Calculations on the (010) face of monoclinic vanadyl molybdate [Cm, #8] (9.3 Å thick layer) with GGA-PBEsol yield an E$_{vac}$ − E$_{F}$ of 5.07 eV.
With LDA, we obtain for the (010) surface of MoCoNi2Si5 [Imm2] (7.6 Å film) an E$_{vac}$ − E$_{F}$ of 4.61 eV.
With SCAN+rVV10, we obtain for a (001) film of Sn$_{2}$RhCa (approximately 15 Å thick, with Ga on the outermost Sn sites) an E$_{vac}$ − E$_{F}$ of 4.17 eV.
Calculations on a (100) film of HfWSi (about 10 Å thick) with LDA yield an E$_{vac}$ − E$_{F}$ of 3.14 eV.
With HLE17, we obtain for the (100) surface of MnNi2Zn [I4/mmm] (7.5 Å film) an E$_{vac}$ − E$_{F}$ of 4.64 eV.
Calculations on the (10$\bar{1}$0) face of hexagonal VCo [P6$_{3}$/mmc, #194] (8.1 Å thick layer) with r²SCAN (remark: doubtful) yield an E$_{vac}$ − E$_{F}$ of 4.28 eV.
Calculations on the (11$\bar{2}$0) face of rhombohedral CuRh$_{3}$ [R$\bar{3}$m, #166] (8.0 Å thick layer) with BEEF-vdW yield an E$_{vac}$ − E$_{F}$ of 4.65 eV.
Calculations on a (001) film of Al$_{4}$NiSc$_{2}$Si$_{2}$ (thickness: approx. 9 Å, indexing: ordered cell, substitution: Hf for outermost Sc) with r²SCAN yield an E$_{vac}$ − E$_{F}$ of 3.49 eV.
With HSE, we obtain for the (100) face of orthorhombic BiLaTe [Pnma, #62] (16.0 Å thick layer) an E$_{vac}$ − E$_{F}$ of 4.36 eV.
With HSE, we obtain for the (100) face of monoclinic Ni$_{2}$Ti$_{6}$N [C2/m, #12] (15.1 Å thick layer) an E$_{vac}$ − E$_{F}$ of 4.71 eV.
Calculations on the (0001) surface of Ag3ZnIn3 [P63/mmc] (8.9 Å film) with r2SCAN+D3(BJ)-ATM yield an E$_{vac}$ − E$_{F}$ of 4.20 eV.
With HSE12s, we obtain for the (10$\bar{1}$0) face of hexagonal InNi$_{2}$Y [P6$_{3}$/mmc, #194] (11.3 Å thick layer) an E$_{vac}$ − E$_{F}$ of 3.38 eV.
With GGA-PBEsol, we obtain for the (11$\bar{2}$0) face of rhombohedral PdCo$_{3}$Ti$_{4}$ [R$\bar{3}$m, #166] (4.2 Å thick layer) an E$_{vac}$ − E$_{F}$ of 4.07 eV.
Calculations on the (010) surface of HfZr2N [Immm] (8.8 Å film) with v2-sregTM yield an E$_{vac}$ − E$_{F}$ of 3.51 eV.
Calculations on the (110) face of tetragonal RuTa$_{5}$ [P4/mmm, #123] (9.1 Å thick layer) with MS-PBEl yield an E$_{vac}$ − E$_{F}$ of 4.54 eV.
With r²SCAN, we obtain for the (001) face of tetragonal Ag$_{4}$Au$_{4}$Pt [I4/mmm, #139] (4.1 Å thick layer) (remark: doubtful) an E$_{vac}$ − E$_{F}$ of 4.90 eV.